With SevenNet-0 (machine-learned potential), we obtain for BaLa2O2 (I4/mmm) a volume of 32 Å³ per atom.
Calculations on ordered Os4Al0.5Ga0.5 (P4/n) (m/n superlattice, m = 2, n = 2) with optB86b-vdW (remark: doubtful: it includes the strain energy of another functional's geometry) yield a formation energy of 0.2 eV per atom.
With PET-OMat-S (machine-learned potential), we obtain for V2Cu2AlIn (P4mm) (1 + 1 superlattice) a formation energy of -0.1 eV per atom.
With WC, we obtain for ordered ZnS0.5Se0.25Te0.25 (I-4) a volume of 22 Å³ per atom.
Calculations on ordered PtPdNiAl0.5Ga0.5 (Pmmm) (m/n superlattice, m = 2, n = 2) with GGA-PBEsol yield a net magnetic moment of 0.1 μB per atom.
Calculations on ZnGa2Se2S2 (Cmm2) (m/n superlattice, m = 1, n = 1) with r²SCAN yield a formation energy of -0.8 eV per atom.
With PET-OMAD-S (machine-learned potential), we obtain for CsSbS2 (R3m) an elastic constant C44 of 22.31 GPa, a highest zone-centre vibration of the computed cell of 248.0 cm⁻¹, a Poisson's ratio (Hill average) of 0.281, a longitudinal speed of sound in a polycrystal of 3.781 km/s, a transverse speed of sound in a polycrystal of 2.088 km/s and an elastic Debye temperature of 227.5 K.
Calculations on Ti2ZnN (Cmcm) with PBEsol+DMFT yield a largest lasting moment of a d shell in the paramagnet of 0.172 μB, a largest instantaneous moment of a d shell of 1.641 μB and a mass enhancement of the quasiparticles of 1.201.